{"formula": "Si5C", "sg": "Imm2", "xc": "SCAN", "density of states within about 0.2 eV of the Fermi level [states/eV per atom]": 0.053}
{"formula": "potassium yttrium carbide KYC4", "sg": "C2/m", "xc": "DFT-PBE", "volume [Å³ per atom]": 18}
{"formula": "β-ZrSi", "sg": "Cmcm", "case": "(110) facet, 10.5 Å thick film", "xc": "DFT-PBEsol", "density of states within about 0.2 eV of the Fermi level [states/eV per atom]": 0.710}
{"formula": "hafnium zirconium titanium oxide HfZr2TiO8", "sg": "I-4", "case": "V_Ti^{×} defect, 48-site supercell", "xc": "r2SCANh", "theoretical widest gap near the Fermi level [eV]": 2.022, "theoretical gap between filled and empty levels [eV]": 1.801, "net spin moment of the cell [μB]": 4, "largest spin moment on one atom [μB]": 0.789}